DFT results

Crystal	System	Method	Remark	Result
nitrogen–rubidium neutral-atom pair in isolation	lowest electronic state found, relative to the separate atoms	scalar-relativistic PBE0	not checked against measurements	energy relative to the separated atoms at R = 1.6 Å 2.551 eV; energy relative to the separated atoms at R = 1.8 Å 1.193 eV; energy relative to the separated atoms at R = 2 Å -0.229 eV; energy relative to the separated atoms at R = 2.2 Å -0.857 eV
an isolated pair of neutral F and Mg atoms	lowest electronic state found, relative to the separate atoms	scalar-relativistic PBE0	not checked against measurements	energy relative to the separated atoms at R = 1.5 Å -3.480 eV